Ga2CuAgSe4 (I-4), neutral v_Ga (site 2 of 2), 32-atom supercell
functional: vdW-DF
computed maximum gap around the Fermi energy: 0.588 eV
computed E_LUMO − E_HOMO: 0.000 eV

InGa3Al2As6 (Pm)
functional: PBE+D3
remark: doubtful: it includes the strain energy of another functional's geometry
mixing enthalpy with respect to Pm In2AlAs3 and Pm Ga2AlAs3: 9.291 meV/atom